DFT results

r2SCAN predicts that TaC (space group P6_3/mmc, hexagonal) has a crystal density of 13.68 g/cm³, a cohesive energy of 8.13 eV/atom and a DOS(EF) of 0.338 per eV per atom. When TaC (NaCl type, Fm-3m) is measured, the density is 14.5 g/cm³ (X-ray density). When TaC (cubic, Fm-3m) is measured, the cohesive energy is 8.51 eV per atom (atomization energy from thermochemical data at 298 K).
r2SCAN+U+rVV10 gives CuTcAsO7 (space group P-1, triclinic) a crystal density of 4.78 g/cm³ and an E_hull (compound itself excluded from the hull) of 8 meV/atom.